Within r2SCAN, ZnGa4ON4 in P3m1 is found to have a r2SCAN phonon thermal conductivity in the a direction at room temperature from Boltzmann transport theory of 83.72 W/(m·K), a lattice thermal cond. κ$_{latt}$ ∥ b (T = 300 K, r2SCAN, Boltzmann eq.) of 83.72 W/(m·K), a lattice contribution to the c-axis thermal conductivity at room temperature from Boltzmann transport theory at the r2SCAN level of 47.01 W/(m·K), a mean free path above which phonons carry half of the heat at room temperature (Boltzmann transport, r²SCAN) of 191.2 nm, a Tr(κ$_{L}$)/3 of the isotopically pure material at room temperature (BTE, r2SCAN functional) of 80.75 W/(m·K) and a 4ph scattering rate Γ$_{4ph}$ normalised by the total rate for heat-carrying modes at room temperature (BTE with r2SCAN force constants) of 5.8 %.

Within r2SCAN+rVV10, GaGe$_{2}$SbTe$_{6}$ in No. 149 is found to have a r2SCAN phonon thermal conductivity in the a direction at room temperature from Boltzmann transport theory of 1.53 W/(m·K), a lattice thermal cond. κ$_{latt}$ ∥ b (T = 300 K, r2SCAN, Boltzmann eq.) of 1.53 W/(m·K), a lattice contribution to the c-axis thermal conductivity at room temperature from Boltzmann transport theory at the r2SCAN level of 0.68 W/(m·K), a mean free path above which phonons carry half of the heat at room temperature (Boltzmann transport, r²SCAN) of 40.0 nm, a Tr(κ$_{L}$)/3 of the isotopically pure material at room temperature (BTE, r2SCAN functional) of 1.25 W/(m·K) and a 4ph scattering rate Γ$_{4ph}$ normalised by the total rate for heat-carrying modes at room temperature (BTE with r2SCAN force constants) of 6.0 %.

Within r2SCAN, CuLuO$_{2}$ in No. 194 is found to have a r2SCAN phonon thermal conductivity in the a direction at room temperature from Boltzmann transport theory of 17.83 W/(m·K), a lattice thermal cond. κ$_{latt}$ ∥ b (T = 300 K, r2SCAN, Boltzmann eq.) of 17.83 W/(m·K), a lattice contribution to the c-axis thermal conductivity at room temperature from Boltzmann transport theory at the r2SCAN level of 23.91 W/(m·K), a mean free path above which phonons carry half of the heat at room temperature (Boltzmann transport, r²SCAN) of 211.2 nm, a Tr(κ$_{L}$)/3 of the isotopically pure material at room temperature (BTE, r2SCAN functional) of 20.09 W/(m·K) and a 4ph scattering rate Γ$_{4ph}$ normalised by the total rate for heat-carrying modes at room temperature (BTE with r2SCAN force constants) of 11.6 %.

Cs3Rb6Tl3Re12Te29Se in R3 was studied in r2SCAN+rVV10, where its r2SCAN phonon thermal conductivity in the a direction at room temperature from Boltzmann transport theory equals 0.17 W/(m·K), its lattice thermal cond. κ$_{latt}$ ∥ b (T = 300 K, r2SCAN, Boltzmann eq.) equals 0.17 W/(m·K), its mean free path above which phonons carry half of the heat at room temperature (Boltzmann transport, r²SCAN) equals 26.2 nm, its Tr(κ$_{L}$)/3 of the isotopically pure material at room temperature (BTE, r2SCAN functional) equals 0.18 W/(m·K), its 4ph scattering rate Γ$_{4ph}$ normalised by the total rate for heat-carrying modes at room temperature (BTE with r2SCAN force constants) equals 14.0 % and its maximum directional lattice thermal conductivity at room temperature from the Boltzmann transport equation with r2SCAN equals 0.18 W/(m·K).

Mn3GeO8 in Pm was studied in r2SCAN (remark: without scattering by spins), where its r2SCAN phonon thermal conductivity in the a direction at room temperature from Boltzmann transport theory equals 28.99 W/(m·K), its lattice thermal cond. κ$_{latt}$ ∥ b (T = 300 K, r2SCAN, Boltzmann eq.) equals 65.85 W/(m·K), its lattice contribution to the c-axis thermal conductivity at room temperature from Boltzmann transport theory at the r2SCAN level equals 27.24 W/(m·K), its Tr(κ$_{L}$)/3 of the isotopically pure material at room temperature (BTE, r2SCAN functional) equals 41.35 W/(m·K) and its maximum directional lattice thermal conductivity at room temperature from the Boltzmann transport equation with r2SCAN equals 65.85 W/(m·K).

O$_{5}$Pt$_{2}$Zn in No. 9 was studied in r2SCAN, where its r2SCAN phonon thermal conductivity in the a direction at room temperature from Boltzmann transport theory equals 10.24 W/(m·K), its lattice thermal cond. κ$_{latt}$ ∥ b (T = 300 K, r2SCAN, Boltzmann eq.) equals 12.29 W/(m·K), its lattice contribution to the c-axis thermal conductivity at room temperature from Boltzmann transport theory at the r2SCAN level equals 13.42 W/(m·K), its mean free path above which phonons carry half of the heat at room temperature (Boltzmann transport, r²SCAN) equals 123.7 nm, its Tr(κ$_{L}$)/3 of the isotopically pure material at room temperature (BTE, r2SCAN functional) equals 12.43 W/(m·K) and its 4ph scattering rate Γ$_{4ph}$ normalised by the total rate for heat-carrying modes at room temperature (BTE with r2SCAN force constants) equals 7.2 %.

Within r2SCAN, GeO$_{13}$Pb$_{2}$Ta$_{4}$ in No. 4 is found to have a r2SCAN phonon thermal conductivity in the a direction at room temperature from Boltzmann transport theory of 1.55 W/(m·K), a lattice thermal cond. κ$_{latt}$ ∥ b (T = 300 K, r2SCAN, Boltzmann eq.) of 1.36 W/(m·K), a lattice contribution to the c-axis thermal conductivity at room temperature from Boltzmann transport theory at the r2SCAN level of 1.55 W/(m·K), a mean free path above which phonons carry half of the heat at room temperature (Boltzmann transport, r²SCAN) of 3.4 nm, a Tr(κ$_{L}$)/3 of the isotopically pure material at room temperature (BTE, r2SCAN functional) of 1.49 W/(m·K) and a 4ph scattering rate Γ$_{4ph}$ normalised by the total rate for heat-carrying modes at room temperature (BTE with r2SCAN force constants) of 10.8 %.

Co$_{2}$MgO$_{4}$ in No. 62 was studied in r2SCAN, where its r2SCAN phonon thermal conductivity in the a direction at room temperature from Boltzmann transport theory equals 6.82 W/(m·K), its lattice thermal cond. κ$_{latt}$ ∥ b (T = 300 K, r2SCAN, Boltzmann eq.) equals 26.07 W/(m·K), its lattice contribution to the c-axis thermal conductivity at room temperature from Boltzmann transport theory at the r2SCAN level equals 9.68 W/(m·K), its mean free path above which phonons carry half of the heat at room temperature (Boltzmann transport, r²SCAN) equals 24.2 nm, its Tr(κ$_{L}$)/3 of the isotopically pure material at room temperature (BTE, r2SCAN functional) equals 14.40 W/(m·K) and its 4ph scattering rate Γ$_{4ph}$ normalised by the total rate for heat-carrying modes at room temperature (BTE with r2SCAN force constants) equals 8.6 %.

Within r2SCAN, Cs$_{4}$Ga$_{2}$SnTe$_{8}$Zn in No. 9 is found to have a r2SCAN phonon thermal conductivity in the a direction at room temperature from Boltzmann transport theory of 0.31 W/(m·K), a lattice thermal cond. κ$_{latt}$ ∥ b (T = 300 K, r2SCAN, Boltzmann eq.) of 0.31 W/(m·K), a lattice contribution to the c-axis thermal conductivity at room temperature from Boltzmann transport theory at the r2SCAN level of 0.17 W/(m·K), a mean free path above which phonons carry half of the heat at room temperature (Boltzmann transport, r²SCAN) of 13.3 nm, a Tr(κ$_{L}$)/3 of the isotopically pure material at room temperature (BTE, r2SCAN functional) of 0.26 W/(m·K) and a 4ph scattering rate Γ$_{4ph}$ normalised by the total rate for heat-carrying modes at room temperature (BTE with r2SCAN force constants) of 20.6 %.

MgZnSi2As4 in I-4 was studied in r2SCAN, where its r2SCAN phonon thermal conductivity in the a direction at room temperature from Boltzmann transport theory equals 16.32 W/(m·K), its lattice thermal cond. κ$_{latt}$ ∥ b (T = 300 K, r2SCAN, Boltzmann eq.) equals 16.32 W/(m·K), its lattice contribution to the c-axis thermal conductivity at room temperature from Boltzmann transport theory at the r2SCAN level equals 16.33 W/(m·K), its mean free path above which phonons carry half of the heat at room temperature (Boltzmann transport, r²SCAN) equals 224.4 nm, its Tr(κ$_{L}$)/3 of the isotopically pure material at room temperature (BTE, r2SCAN functional) equals 16.69 W/(m·K) and its 4ph scattering rate Γ$_{4ph}$ normalised by the total rate for heat-carrying modes at room temperature (BTE with r2SCAN force constants) equals 9.7 %.

ordered Sr$_{0.25}$Ca$_{0.75}$O in No. 221 was studied in r2SCAN, where its r2SCAN phonon thermal conductivity in the a direction at room temperature from Boltzmann transport theory equals 10.97 W/(m·K), its lattice thermal cond. κ$_{latt}$ ∥ b (T = 300 K, r2SCAN, Boltzmann eq.) equals 10.97 W/(m·K), its lattice contribution to the c-axis thermal conductivity at room temperature from Boltzmann transport theory at the r2SCAN level equals 10.97 W/(m·K), its mean free path above which phonons carry half of the heat at room temperature (Boltzmann transport, r²SCAN) equals 71.3 nm, its Tr(κ$_{L}$)/3 of the isotopically pure material at room temperature (BTE, r2SCAN functional) equals 11.05 W/(m·K) and its 4ph scattering rate Γ$_{4ph}$ normalised by the total rate for heat-carrying modes at room temperature (BTE with r2SCAN force constants) equals 9.3 %.

Ga$_{4}$P$_{4}$SZn in No. 160 was studied in r2SCAN+rVV10, where its r2SCAN phonon thermal conductivity in the a direction at room temperature from Boltzmann transport theory equals 36.10 W/(m·K), its lattice thermal cond. κ$_{latt}$ ∥ b (T = 300 K, r2SCAN, Boltzmann eq.) equals 36.10 W/(m·K), its lattice contribution to the c-axis thermal conductivity at room temperature from Boltzmann transport theory at the r2SCAN level equals 26.12 W/(m·K), its mean free path above which phonons carry half of the heat at room temperature (Boltzmann transport, r²SCAN) equals 338.1 nm, its Tr(κ$_{L}$)/3 of the isotopically pure material at room temperature (BTE, r2SCAN functional) equals 34.88 W/(m·K) and its 4ph scattering rate Γ$_{4ph}$ normalised by the total rate for heat-carrying modes at room temperature (BTE with r2SCAN force constants) equals 15.3 %.

Within r2SCAN, MgO$_{3}$Zn$_{2}$ in No. 71 is found to have a r2SCAN phonon thermal conductivity in the a direction at room temperature from Boltzmann transport theory of 12.29 W/(m·K), a lattice thermal cond. κ$_{latt}$ ∥ b (T = 300 K, r2SCAN, Boltzmann eq.) of 10.65 W/(m·K), a lattice contribution to the c-axis thermal conductivity at room temperature from Boltzmann transport theory at the r2SCAN level of 10.61 W/(m·K), a mean free path above which phonons carry half of the heat at room temperature (Boltzmann transport, r²SCAN) of 156.2 nm, a Tr(κ$_{L}$)/3 of the isotopically pure material at room temperature (BTE, r2SCAN functional) of 11.34 W/(m·K) and a 4ph scattering rate Γ$_{4ph}$ normalised by the total rate for heat-carrying modes at room temperature (BTE with r2SCAN force constants) of 13.6 %.

Within r2SCAN, N$_{2}$SnZn in No. 156 is found to have a r2SCAN phonon thermal conductivity in the a direction at room temperature from Boltzmann transport theory of 7.36 W/(m·K), a lattice thermal cond. κ$_{latt}$ ∥ b (T = 300 K, r2SCAN, Boltzmann eq.) of 7.36 W/(m·K), a lattice contribution to the c-axis thermal conductivity at room temperature from Boltzmann transport theory at the r2SCAN level of 8.15 W/(m·K), a mean free path above which phonons carry half of the heat at room temperature (Boltzmann transport, r²SCAN) of 36.2 nm, a Tr(κ$_{L}$)/3 of the isotopically pure material at room temperature (BTE, r2SCAN functional) of 7.74 W/(m·K) and a 4ph scattering rate Γ$_{4ph}$ normalised by the total rate for heat-carrying modes at room temperature (BTE with r2SCAN force constants) of 10.9 %.

Within r2SCAN, spinel Co$_{3}$Se$_{4}$ in No. 227 (remark: without scattering by spins) is found to have a r2SCAN phonon thermal conductivity in the a direction at room temperature from Boltzmann transport theory of 16.87 W/(m·K), a lattice thermal cond. κ$_{latt}$ ∥ b (T = 300 K, r2SCAN, Boltzmann eq.) of 16.87 W/(m·K), a lattice contribution to the c-axis thermal conductivity at room temperature from Boltzmann transport theory at the r2SCAN level of 16.87 W/(m·K), a Tr(κ$_{L}$)/3 of the isotopically pure material at room temperature (BTE, r2SCAN functional) of 17.64 W/(m·K) and a maximum directional lattice thermal conductivity at room temperature from the Boltzmann transport equation with r2SCAN of 16.87 W/(m·K).

Within r2SCAN, coesite (O$_{2}$Si) in No. 15 is found to have a r2SCAN phonon thermal conductivity in the a direction at room temperature from Boltzmann transport theory of 9.39 W/(m·K), a lattice thermal cond. κ$_{latt}$ ∥ b (T = 300 K, r2SCAN, Boltzmann eq.) of 6.96 W/(m·K), a lattice contribution to the c-axis thermal conductivity at room temperature from Boltzmann transport theory at the r2SCAN level of 9.23 W/(m·K), a mean free path above which phonons carry half of the heat at room temperature (Boltzmann transport, r²SCAN) of 46.2 nm, a Tr(κ$_{L}$)/3 of the isotopically pure material at room temperature (BTE, r2SCAN functional) of 9.06 W/(m·K) and a 4ph scattering rate Γ$_{4ph}$ normalised by the total rate for heat-carrying modes at room temperature (BTE with r2SCAN force constants) of 15.0 %. Measurements on O2Si (low quartz, P3121) find a thermal conductivity of 10.4 W/(m K) (single crystal, along c, 298 K). Measurements on O2Si (quartz, P3121) find a thermal conductivity of 6.82 W/(m K) (single crystal, in the basal plane, 273 K).

Within r2SCAN+rVV10, Ga4SnSb2Te in I-42m is found to have a r2SCAN phonon thermal conductivity in the a direction at room temperature from Boltzmann transport theory of 14.89 W/(m·K), a lattice thermal cond. κ$_{latt}$ ∥ b (T = 300 K, r2SCAN, Boltzmann eq.) of 14.89 W/(m·K), a lattice contribution to the c-axis thermal conductivity at room temperature from Boltzmann transport theory at the r2SCAN level of 13.39 W/(m·K), a mean free path above which phonons carry half of the heat at room temperature (Boltzmann transport, r²SCAN) of 192.9 nm, a Tr(κ$_{L}$)/3 of the isotopically pure material at room temperature (BTE, r2SCAN functional) of 14.65 W/(m·K) and a 4ph scattering rate Γ$_{4ph}$ normalised by the total rate for heat-carrying modes at room temperature (BTE with r2SCAN force constants) of 12.6 %.

CaP$_{2}$Sr$_{2}$ in No. 36 was studied in r2SCAN+rVV10, where its r2SCAN phonon thermal conductivity in the a direction at room temperature from Boltzmann transport theory equals 2.36 W/(m·K), its lattice thermal cond. κ$_{latt}$ ∥ b (T = 300 K, r2SCAN, Boltzmann eq.) equals 1.76 W/(m·K), its lattice contribution to the c-axis thermal conductivity at room temperature from Boltzmann transport theory at the r2SCAN level equals 1.80 W/(m·K), its mean free path above which phonons carry half of the heat at room temperature (Boltzmann transport, r²SCAN) equals 41.0 nm, its Tr(κ$_{L}$)/3 of the isotopically pure material at room temperature (BTE, r2SCAN functional) equals 1.98 W/(m·K) and its 4ph scattering rate Γ$_{4ph}$ normalised by the total rate for heat-carrying modes at room temperature (BTE with r2SCAN force constants) equals 4.8 %.

Within r2SCAN+rVV10, GaSeSi$_{2}$ in No. 164 is found to have a r2SCAN phonon thermal conductivity in the a direction at room temperature from Boltzmann transport theory of 37.24 W/(m·K), a lattice thermal cond. κ$_{latt}$ ∥ b (T = 300 K, r2SCAN, Boltzmann eq.) of 37.24 W/(m·K), a lattice contribution to the c-axis thermal conductivity at room temperature from Boltzmann transport theory at the r2SCAN level of 1.85 W/(m·K), a mean free path above which phonons carry half of the heat at room temperature (Boltzmann transport, r²SCAN) of 157.5 nm, a Tr(κ$_{L}$)/3 of the isotopically pure material at room temperature (BTE, r2SCAN functional) of 27.63 W/(m·K) and a 4ph scattering rate Γ$_{4ph}$ normalised by the total rate for heat-carrying modes at room temperature (BTE with r2SCAN force constants) of 7.8 %.

O$_{3}$Sr in No. 41 was studied in r2SCAN, where its r2SCAN phonon thermal conductivity in the a direction at room temperature from Boltzmann transport theory equals 2.50 W/(m·K), its lattice thermal cond. κ$_{latt}$ ∥ b (T = 300 K, r2SCAN, Boltzmann eq.) equals 2.64 W/(m·K), its lattice contribution to the c-axis thermal conductivity at room temperature from Boltzmann transport theory at the r2SCAN level equals 2.20 W/(m·K), its mean free path above which phonons carry half of the heat at room temperature (Boltzmann transport, r²SCAN) equals 9.7 nm, its Tr(κ$_{L}$)/3 of the isotopically pure material at room temperature (BTE, r2SCAN functional) equals 2.45 W/(m·K) and its 4ph scattering rate Γ$_{4ph}$ normalised by the total rate for heat-carrying modes at room temperature (BTE with r2SCAN force constants) equals 32.9 %.

Within r2SCAN+rVV10, GeS$_{3}$Si in No. 14 is found to have a r2SCAN phonon thermal conductivity in the a direction at room temperature from Boltzmann transport theory of 1.21 W/(m·K), a lattice thermal cond. κ$_{latt}$ ∥ b (T = 300 K, r2SCAN, Boltzmann eq.) of 1.10 W/(m·K), a lattice contribution to the c-axis thermal conductivity at room temperature from Boltzmann transport theory at the r2SCAN level of 3.44 W/(m·K), a mean free path above which phonons carry half of the heat at room temperature (Boltzmann transport, r²SCAN) of 34.8 nm, a Tr(κ$_{L}$)/3 of the isotopically pure material at room temperature (BTE, r2SCAN functional) of 1.87 W/(m·K) and a 4ph scattering rate Γ$_{4ph}$ normalised by the total rate for heat-carrying modes at room temperature (BTE with r2SCAN force constants) of 11.3 %.

Within r2SCAN+rVV10, BaS$_{4}$Sn$_{3}$ in No. 6 is found to have a r2SCAN phonon thermal conductivity in the a direction at room temperature from Boltzmann transport theory of 1.01 W/(m·K), a lattice thermal cond. κ$_{latt}$ ∥ b (T = 300 K, r2SCAN, Boltzmann eq.) of 1.57 W/(m·K), a lattice contribution to the c-axis thermal conductivity at room temperature from Boltzmann transport theory at the r2SCAN level of 0.91 W/(m·K), a mean free path above which phonons carry half of the heat at room temperature (Boltzmann transport, r²SCAN) of 11.0 nm, a Tr(κ$_{L}$)/3 of the isotopically pure material at room temperature (BTE, r2SCAN functional) of 1.17 W/(m·K) and a 4ph scattering rate Γ$_{4ph}$ normalised by the total rate for heat-carrying modes at room temperature (BTE with r2SCAN force constants) of 16.8 %.

cubic perovskite O$_{3}$SiSr was studied in r2SCAN, where its r2SCAN phonon thermal conductivity in the a direction at room temperature from Boltzmann transport theory equals 17.06 W/(m·K), its lattice thermal cond. κ$_{latt}$ ∥ b (T = 300 K, r2SCAN, Boltzmann eq.) equals 17.06 W/(m·K), its lattice contribution to the c-axis thermal conductivity at room temperature from Boltzmann transport theory at the r2SCAN level equals 17.06 W/(m·K), its mean free path above which phonons carry half of the heat at room temperature (Boltzmann transport, r²SCAN) equals 31.9 nm, its Tr(κ$_{L}$)/3 of the isotopically pure material at room temperature (BTE, r2SCAN functional) equals 17.17 W/(m·K) and its 4ph scattering rate Γ$_{4ph}$ normalised by the total rate for heat-carrying modes at room temperature (BTE with r2SCAN force constants) equals 5.3 %.

chalcopyrite BeGeP$_{2}$ was studied in r2SCAN, where its r2SCAN phonon thermal conductivity in the a direction at room temperature from Boltzmann transport theory equals 66.40 W/(m·K), its lattice thermal cond. κ$_{latt}$ ∥ b (T = 300 K, r2SCAN, Boltzmann eq.) equals 66.40 W/(m·K), its lattice contribution to the c-axis thermal conductivity at room temperature from Boltzmann transport theory at the r2SCAN level equals 69.90 W/(m·K), its mean free path above which phonons carry half of the heat at room temperature (Boltzmann transport, r²SCAN) equals 523.5 nm, its Tr(κ$_{L}$)/3 of the isotopically pure material at room temperature (BTE, r2SCAN functional) equals 80.68 W/(m·K) and its 4ph scattering rate Γ$_{4ph}$ normalised by the total rate for heat-carrying modes at room temperature (BTE with r2SCAN force constants) equals 5.4 %.

BaBi$_{2}$O$_{6}$ in No. 162 was studied in r2SCAN, where its r2SCAN phonon thermal conductivity in the a direction at room temperature from Boltzmann transport theory equals 4.95 W/(m·K), its lattice thermal cond. κ$_{latt}$ ∥ b (T = 300 K, r2SCAN, Boltzmann eq.) equals 4.95 W/(m·K), its lattice contribution to the c-axis thermal conductivity at room temperature from Boltzmann transport theory at the r2SCAN level equals 2.60 W/(m·K), its mean free path above which phonons carry half of the heat at room temperature (Boltzmann transport, r²SCAN) equals 21.8 nm, its Tr(κ$_{L}$)/3 of the isotopically pure material at room temperature (BTE, r2SCAN functional) equals 4.17 W/(m·K) and its 4ph scattering rate Γ$_{4ph}$ normalised by the total rate for heat-carrying modes at room temperature (BTE with r2SCAN force constants) equals 6.5 %.

Within r2SCAN, ordered Cs$_{2}$Hg$_{1.5}$Zn$_{1.5}$GeSe$_{6}$ in No. 15 is found to have a r2SCAN phonon thermal conductivity in the a direction at room temperature from Boltzmann transport theory of 0.33 W/(m·K), a lattice thermal cond. κ$_{latt}$ ∥ b (T = 300 K, r2SCAN, Boltzmann eq.) of 0.33 W/(m·K), a lattice contribution to the c-axis thermal conductivity at room temperature from Boltzmann transport theory at the r2SCAN level of 0.23 W/(m·K), a mean free path above which phonons carry half of the heat at room temperature (Boltzmann transport, r²SCAN) of 22.2 nm, a Tr(κ$_{L}$)/3 of the isotopically pure material at room temperature (BTE, r2SCAN functional) of 0.30 W/(m·K) and a 4ph scattering rate Γ$_{4ph}$ normalised by the total rate for heat-carrying modes at room temperature (BTE with r2SCAN force constants) of 21.6 %.

LiNdO$_{2}$ in No. 14 was studied in r2SCAN, where its r2SCAN phonon thermal conductivity in the a direction at room temperature from Boltzmann transport theory equals 3.35 W/(m·K), its lattice thermal cond. κ$_{latt}$ ∥ b (T = 300 K, r2SCAN, Boltzmann eq.) equals 2.46 W/(m·K), its lattice contribution to the c-axis thermal conductivity at room temperature from Boltzmann transport theory at the r2SCAN level equals 2.68 W/(m·K), its mean free path above which phonons carry half of the heat at room temperature (Boltzmann transport, r²SCAN) equals 25.6 nm, its Tr(κ$_{L}$)/3 of the isotopically pure material at room temperature (BTE, r2SCAN functional) equals 2.87 W/(m·K) and its 4ph scattering rate Γ$_{4ph}$ normalised by the total rate for heat-carrying modes at room temperature (BTE with r2SCAN force constants) equals 13.0 %.

LiMoO2 in F-43m was studied in r2SCAN, where its r2SCAN phonon thermal conductivity in the a direction at room temperature from Boltzmann transport theory equals 12.35 W/(m·K), its lattice thermal cond. κ$_{latt}$ ∥ b (T = 300 K, r2SCAN, Boltzmann eq.) equals 12.35 W/(m·K), its lattice contribution to the c-axis thermal conductivity at room temperature from Boltzmann transport theory at the r2SCAN level equals 12.35 W/(m·K), its mean free path above which phonons carry half of the heat at room temperature (Boltzmann transport, r²SCAN) equals 66.3 nm, its Tr(κ$_{L}$)/3 of the isotopically pure material at room temperature (BTE, r2SCAN functional) equals 12.64 W/(m·K) and its 4ph scattering rate Γ$_{4ph}$ normalised by the total rate for heat-carrying modes at room temperature (BTE with r2SCAN force constants) equals 2.9 %.

Within r2SCAN, 4H-GaN in P63mc is found to have a r2SCAN phonon thermal conductivity in the a direction at room temperature from Boltzmann transport theory of 184.27 W/(m·K), a lattice thermal cond. κ$_{latt}$ ∥ b (T = 300 K, r2SCAN, Boltzmann eq.) of 184.27 W/(m·K), a lattice contribution to the c-axis thermal conductivity at room temperature from Boltzmann transport theory at the r2SCAN level of 162.59 W/(m·K), a mean free path above which phonons carry half of the heat at room temperature (Boltzmann transport, r²SCAN) of 282.4 nm, a Tr(κ$_{L}$)/3 of the isotopically pure material at room temperature (BTE, r2SCAN functional) of 244.30 W/(m·K) and a 4ph scattering rate Γ$_{4ph}$ normalised by the total rate for heat-carrying modes at room temperature (BTE with r2SCAN force constants) of 5.4 %. Measurements on GaN (wurtzite, P63mc) find a thermal conductivity of 215 W/(m K) (in the basal plane, low defect density, natural isotopes) and a thermal conductivity of 225 W/(m K) (along c, low defect density, natural isotopes).

Within r2SCAN+rVV10, α-MnTe in No. 194 (remark: without scattering by spins) is found to have a r2SCAN phonon thermal conductivity in the a direction at room temperature from Boltzmann transport theory of 1.81 W/(m·K), a lattice thermal cond. κ$_{latt}$ ∥ b (T = 300 K, r2SCAN, Boltzmann eq.) of 1.81 W/(m·K), a lattice contribution to the c-axis thermal conductivity at room temperature from Boltzmann transport theory at the r2SCAN level of 2.85 W/(m·K), a Tr(κ$_{L}$)/3 of the isotopically pure material at room temperature (BTE, r2SCAN functional) of 2.17 W/(m·K) and a maximum directional lattice thermal conductivity at room temperature from the Boltzmann transport equation with r2SCAN of 2.85 W/(m·K). In the lab, it shows a thermal conductivity of 0.013 W/(cm K) (298 K, stoichiometric).

Within r2SCAN+rVV10, ordered RbNaSnSbBr$_{0.5}$Cl$_{0.5}$ in No. 160 is found to have a r2SCAN phonon thermal conductivity in the a direction at room temperature from Boltzmann transport theory of 0.97 W/(m·K), a lattice thermal cond. κ$_{latt}$ ∥ b (T = 300 K, r2SCAN, Boltzmann eq.) of 0.97 W/(m·K), a lattice contribution to the c-axis thermal conductivity at room temperature from Boltzmann transport theory at the r2SCAN level of 0.60 W/(m·K), a mean free path above which phonons carry half of the heat at room temperature (Boltzmann transport, r²SCAN) of 8.6 nm, a Tr(κ$_{L}$)/3 of the isotopically pure material at room temperature (BTE, r2SCAN functional) of 0.85 W/(m·K) and a 4ph scattering rate Γ$_{4ph}$ normalised by the total rate for heat-carrying modes at room temperature (BTE with r2SCAN force constants) of 13.8 %.

Within r2SCAN+rVV10, beta-NaFeO2-type MgN$_{2}$Sn is found to have a r2SCAN phonon thermal conductivity in the a direction at room temperature from Boltzmann transport theory of 43.74 W/(m·K), a lattice thermal cond. κ$_{latt}$ ∥ b (T = 300 K, r2SCAN, Boltzmann eq.) of 41.98 W/(m·K), a lattice contribution to the c-axis thermal conductivity at room temperature from Boltzmann transport theory at the r2SCAN level of 49.32 W/(m·K), a mean free path above which phonons carry half of the heat at room temperature (Boltzmann transport, r²SCAN) of 377.5 nm, a Tr(κ$_{L}$)/3 of the isotopically pure material at room temperature (BTE, r2SCAN functional) of 49.97 W/(m·K) and a 4ph scattering rate Γ$_{4ph}$ normalised by the total rate for heat-carrying modes at room temperature (BTE with r2SCAN force constants) of 2.5 %.